Computed values

* BeInGaTe4 (I-4): the study of doping limits (r2SCAN+rVV10, against HSE06's band edges) E_CBM − E_pin for n-type doping 0.49 eV, p-type Fermi-level pinning energy above the valence-band maximum 0.42 eV
* rutile stannic oxide (P4₂/mnm): the study of doping limits (r2SCAN, against HSE06's band edges) E_CBM − E_pin for n-type doping -2.45 eV, p-type Fermi-level pinning energy above the valence-band maximum 0.57 eV
* Ca₁₁Te₉Cl₄ (R-3m): the study of doping limits (r2SCAN+rVV10, against HSE06's band edges) E_CBM − E_pin for n-type doping -0.86 eV
* Zn5TeSe4 (I-4): the study of doping limits (r2SCAN+rVV10, against HSE06's band edges) E_CBM − E_pin for n-type doping 0.05 eV, p-type Fermi-level pinning energy above the valence-band maximum -0.30 eV
* KCd₂Zn₂P₃ (R-3m): the study of doping limits (r2SCAN, against HSE06's band edges) E_CBM − E_pin for n-type doping 0.34 eV, p-type Fermi-level pinning energy above the valence-band maximum -0.36 eV
* barium hydride (P6₃/mmc): the study of doping limits (r2SCAN, against HSE06's band edges) E_CBM − E_pin for n-type doping -0.44 eV, p-type Fermi-level pinning energy above the valence-band maximum 1.75 eV, higher of the two doping limits, each measured into the gap from its band edge 1.75 eV
* Rb₂SnI₂Cl₂ (I4/mmm): the study of doping limits (r2SCAN+rVV10, against HSE06's band edges) E_CBM − E_pin for n-type doping 1.31 eV, p-type Fermi-level pinning energy above the valence-band maximum -0.13 eV
* ordered MgTe₀.₇₅Se₀.₂₅ (P-4m2): the study of doping limits (r2SCAN+rVV10, against HSE06's band edges) E_CBM − E_pin for n-type doping -0.37 eV, p-type Fermi-level pinning energy above the valence-band maximum 0.32 eV, doping limit (lesser of n-type and p-type) -0.37 eV
* rhombohedral barium cerate: the study of doping limits (r2SCAN, against HSE06's band edges) E_CBM − E_pin for n-type doping -0.41 eV
* wurtzite copper(I) hydride: the study of doping limits (r2SCAN, against HSE06's band edges) E_CBM − E_pin for n-type doping 0.74 eV, p-type Fermi-level pinning energy above the valence-band maximum -0.76 eV